tetragonal intermetallic HfRu3Al2 (space group P4/mmm, #123) by r²SCAN (remark: metallic, and in good metals electrons carry most of the heat) → bulk-to-shear modulus ratio 2.02, speed of sound (longitudinal) 5.89 km s⁻¹, transverse acoustic velocity 3.22 km s⁻¹, mean sound velocity v_m 3.59 km s⁻¹, characteristic Debye temperature Θ 438 K, minimum lattice thermal conductivity 1.2 W/(m K)
tetragonal intermetallic Hf2RuPd (space group P4/mmm, #123) by r²SCAN (remark: metallic, and in good metals electrons carry most of the heat) → bulk-to-shear modulus ratio 3.01, speed of sound (longitudinal) 4.43 km s⁻¹, transverse acoustic velocity 2.13 km s⁻¹, mean sound velocity v_m 2.39 km s⁻¹, characteristic Debye temperature Θ 274 K, minimum lattice thermal conductivity 0.72 W/(m K)
Mg3Ni2Si (space group Fd-3m) by r²SCAN (remark: metallic, and in good metals electrons carry most of the heat) → bulk-to-shear modulus ratio 1.41, speed of sound (longitudinal) 6.83 km s⁻¹, transverse acoustic velocity 4.12 km s⁻¹, mean sound velocity v_m 4.56 km s⁻¹, characteristic Debye temperature Θ 553 K, minimum lattice thermal conductivity 1.4 W/(m K)
Pt2Ge5 (space group C2/c) by r²SCAN (remark: metallic, and in good metals electrons carry most of the heat) → bulk-to-shear modulus ratio 2.26, speed of sound (longitudinal) 4.42 km s⁻¹, transverse acoustic velocity 2.33 km s⁻¹, mean sound velocity v_m 2.60 km s⁻¹, characteristic Debye temperature Θ 297 K, minimum lattice thermal conductivity 0.74 W/(m K)
rhombohedral magnesium aluminum vanadium sulfide (Mg2Al3VS8) (space group R-3m, #166) by r²SCAN → bulk-to-shear modulus ratio 2.46, speed of sound (longitudinal) 7.00 km s⁻¹, transverse acoustic velocity 3.59 km s⁻¹, mean sound velocity v_m 4.03 km s⁻¹, characteristic Debye temperature Θ 449 K, minimum lattice thermal conductivity 1.1 W/(m K)
hexagonal europium indium phosphide (EuIn2P2) (space group P63/mmc, #194) by r2SCAN+rVV10 (remark: metallic, and in good metals electrons carry most of the heat) → bulk-to-shear modulus ratio 1.63, speed of sound (longitudinal) 4.34 km s⁻¹, transverse acoustic velocity 2.52 km s⁻¹, mean sound velocity v_m 2.80 km s⁻¹, characteristic Debye temperature Θ 284 K, minimum lattice thermal conductivity 0.61 W/(m K)
monoclinic magnesium beryllium sulfide (MgBeS2) (space group Cm, #8) by r²SCAN → bulk-to-shear modulus ratio 2.14, speed of sound (longitudinal) 7.40 km s⁻¹, transverse acoustic velocity 3.97 km s⁻¹, mean sound velocity v_m 4.43 km s⁻¹, characteristic Debye temperature Θ 502 K, minimum lattice thermal conductivity 1.2 W/(m K)
monoclinic K2Zn2Si8O19 (space group C2, #5) by r²SCAN → bulk-to-shear modulus ratio 1.31, speed of sound (longitudinal) 5.87 km s⁻¹, transverse acoustic velocity 3.61 km s⁻¹, mean sound velocity v_m 3.98 km s⁻¹, characteristic Debye temperature Θ 499 K, minimum lattice thermal conductivity 1.3 W/(m K)
tetragonal barium scandium tin oxide (Ba2Sc2Sn2O) (space group I4/mmm, #139) by r²SCAN → bulk-to-shear modulus ratio 1.40, speed of sound (longitudinal) 3.92 km s⁻¹, transverse acoustic velocity 2.37 km s⁻¹, mean sound velocity v_m 2.62 km s⁻¹, characteristic Debye temperature Θ 258 K, minimum lattice thermal conductivity 0.53 W/(m K)
orthorhombic ordered SnSe0.5S0.5 (space group Pmc21, #26) by r2SCAN+rVV10 → bulk-to-shear modulus ratio 1.53, speed of sound (longitudinal) 3.26 km s⁻¹, transverse acoustic velocity 1.93 km s⁻¹, mean sound velocity v_m 2.13 km s⁻¹, characteristic Debye temperature Θ 215 K, minimum lattice thermal conductivity 0.45 W/(m K)
orthorhombic MgCrBO4 (space group Pnma, #62) by r2SCAN+U → bulk-to-shear modulus ratio 1.58, speed of sound (longitudinal) 9.05 km s⁻¹, transverse acoustic velocity 5.30 km s⁻¹, mean sound velocity v_m 5.88 km s⁻¹, characteristic Debye temperature Θ 838 K, minimum lattice thermal conductivity 2.5 W/(m K)
hexagonal cesium samarium oxide (CsSmO2) (space group P63/mmc, #194) by r²SCAN → bulk-to-shear modulus ratio 2.03, speed of sound (longitudinal) 4.47 km s⁻¹, transverse acoustic velocity 2.44 km s⁻¹, mean sound velocity v_m 2.72 km s⁻¹, characteristic Debye temperature Θ 300 K, minimum lattice thermal conductivity 0.72 W/(m K)
Li2BaSi (space group Pmmn) by r²SCAN (remark: metallic, and in good metals electrons carry most of the heat) → bulk-to-shear modulus ratio 1.72, speed of sound (longitudinal) 4.07 km s⁻¹, transverse acoustic velocity 2.33 km s⁻¹, mean sound velocity v_m 2.59 km s⁻¹, characteristic Debye temperature Θ 265 K, minimum lattice thermal conductivity 0.57 W/(m K)
orthorhombic Pb3O2(OH)Cl (space group Pmc21, #26) by r2SCAN+rVV10 → bulk-to-shear modulus ratio 2.37, speed of sound (longitudinal) 2.58 km s⁻¹, transverse acoustic velocity 1.34 km s⁻¹, mean sound velocity v_m 1.50 km s⁻¹, characteristic Debye temperature Θ 168 K, minimum lattice thermal conductivity 0.42 W/(m K)
CuGaRhO4 (space group P4122) by r²SCAN → bulk-to-shear modulus ratio 2.75, speed of sound (longitudinal) 6.29 km s⁻¹, transverse acoustic velocity 3.11 km s⁻¹, mean sound velocity v_m 3.49 km s⁻¹, characteristic Debye temperature Θ 474 K, minimum lattice thermal conductivity 1.4 W/(m K)
rock-salt InSe (space group Fm-3m) by r²SCAN (remark: metallic, and in good metals electrons carry most of the heat) → bulk-to-shear modulus ratio 4.85, speed of sound (longitudinal) 3.39 km s⁻¹, transverse acoustic velocity 1.36 km s⁻¹, mean sound velocity v_m 1.55 km s⁻¹, characteristic Debye temperature Θ 157 K, minimum lattice thermal conductivity 0.40 W/(m K); vs experiment: InSe (hexagonal): Debye temperature 190 K